Calculated properties

Compound & Case & Theory & Remark & Initial-state contribution to the O 1s binding energy shift from the average over O atoms in the defect-free film [eV] & O 1s binding energy shift in the initial-state approximation, relative to the same atom without the defect [eV] \\
\hline
InGaZnO$_{4}$ in the amorphous phase & O atom (bonded to 1 In and 3 Zn; 3.00 Å from the defect) at an O vacancy holding two H (charge 0; as two H on metals; the missing O was bonded to 1 Ga and 3 Zn; nearest metals Zn at 1.7 Å, Zn at 1.9 Å, Zn at 2.5 Å, Ga at 3.1 Å and In at 3.4 Å) & r2SCAN & not checked against measurements; a learned potential made the glass; with the core hole its sign may differ & 0.22 & 0.14 \\
amorphous In-Ga-Zn oxide (In:Ga:Zn = 10:1:1) & O atom (bonded to 4 In; 2.80 Å from the defect) at an O vacancy (charge 0; the missing O was bonded to 3 In; nearest metals In at 1.5 Å, In at 1.9 Å, In at 2.6 Å, In at 3.0 Å and In at 3.5 Å) & r2SCAN & not checked against measurements; a learned potential made the glass; with the core hole its sign may differ & 0.14 & 0.23 \\